DFT results

MACE-MPA-0 (machine-learned potential) gives Pd$_2$AsTe (P$\bar{6}$m2, No. 187) a volume of 20.1 Å³/atom.
MACE-MPA-0 (machine-learned potential) gives CuAl (P4/mmm, No. 123) (remark: doubtful: it relaxed to a cell whose proportions differ from the given one's by over 8%) a lowest optical phonon at the zone centre (negative if imaginary) of 190.3 cm⁻¹.
PBEsol gives LaY$_3$In$_4$S$_{12}$ (Pm, No. 6) a hole mass (harmonic mean over directions) of 0.550 m_e and a highest zone-centre vibration of the computed cell of 320.8 cm⁻¹.
PBEsol predicts that Cd$_5$STe$_4$ (R3m, No. 160) has a lowest optical phonon at the zone centre (negative if imaginary) of 20.90 cm⁻¹.